{"compound": "lanthanum rhodium gold carbide (La2RhAuC)", "space_group": "No. 123", "method": "r²SCAN", "ω_p [eV]": 4.12, "Fermi velocity v_F (rms) [×10⁵ m/s]": 5.92, "interconnect figure of merit ρλ [×10⁻¹⁶ Ω m²]": 17.9, "minimum plasma frequency [eV]": 4.05, "Drude plasma energy (maximum over directions) [eV]": 4.24, "figure of merit ρλ along the optimal transport axis [×10⁻¹⁶ Ω m²]": 16.8}
{"compound": "TlIn2PaSe4", "space_group": "P2/m", "method": "r2SCAN+rVV10", "ρλ along the worst axis [×10⁻¹⁶ Ω m²]": 101, "transport spin polarisation [%]": -1}
{"compound": "CrTiTe4", "space_group": "C2/m", "method": "r2SCAN+rVV10", "magnetic moment per atom [μB/atom]": 0.44}
{"compound": "Ti-V-W-Co compound TiVWCo9", "space_group": "No. 160", "method": "r²SCAN", "volume [Å³/atom]": 11.2}
{"compound": "cesium iridium fluoride (CsIrF6)", "space_group": "No. 2", "method": "r2SCAN shifted to the HSE06 gap", "calculated absorption onset relative to the band gap [eV]": 0.00, "threshold energy for direct absorption of 10 per micrometer [eV]": 5.11, "linear absorption coefficient (direct transitions, 589 nm) [per μm]": 1.4, "ideal solar conversion efficiency of a 0.5 micron thick PV cell without phonon-assisted absorption [%]": 6.1}
{"compound": "Ca-Mg-Ag compound CaMgAg4", "space_group": "No. 216", "method": "r²SCAN", "avg. Bader vol. (Ca) [Å3]": 14.5, "avg. Bader vol. (Mg) [Å3]": 10.5, "avg. Bader vol. (Ag) [Å3]": 24.6}
{"compound": "Y-Zn-In compound Y3Zn2In4", "space_group": "No. 12", "method": "r²SCAN", "avg. Bader vol. (Y) [Å3]": 17.8, "avg. Bader vol. (Zn) [Å3]": 21.2, "avg. Bader vol. (In) [Å3]": 28.7}
{"compound": "lanthanum cerium vanadium nitride (LaCeVN4)", "space_group": "No. 63", "method": "r²SCAN", "ΔH_f [eV per atom]": -1.46}
{"compound": "FeIr5", "space_group": "Cm", "method": "r²SCAN", "ΔH_f [eV per atom]": -0.03}
{"compound": "Sc9C2Bi3", "space_group": "No. 164", "method": "r²SCAN", "volume [Å³/atom]": 20.4}
{"compound": "C14H13NO3S", "space_group": "P-1", "method": "r2SCAN+rVV10", "avg. Bader vol. (C) [Å3]": 10.3, "avg. Bader vol. (H) [Å3]": 5.9, "avg. Bader vol. (O) [Å3]": 17.2, "avg. Bader vol. (N) [Å3]": 13.5, "avg. Bader vol. (S) [Å3]": 5.6}
{"compound": "NiTi4P6O24", "space_group": "No. 148", "method": "r2SCAN+U", "electric field gradient (EFG) V_zz at nickel nuclei [×10²¹ V/m²]": 0.168, "asymmetry parameter η of the Ni EFG tensor": 0.00, "magnitude of the Ni quadrupole coupling constant [MHz]": 0.658, "Ni NQR frequency ν_NQR (highest line) [MHz]": 0.329, "electric field gradient (EFG) V_zz at phosphorus nuclei [×10²¹ V/m²]": -1.82, "asymmetry parameter η of the P EFG tensor": 0.64}